Calculated properties

r2SCAN meta-GGA run on Sr2Bi2O5 [Pnma], (100) surface finished: surface formation energy = 0.17 J m-2
r2SCAN meta-GGA run on V2Bi24O41 [P222, orthorhombic], (111) facet finished: surface formation energy = 0.53 J m-2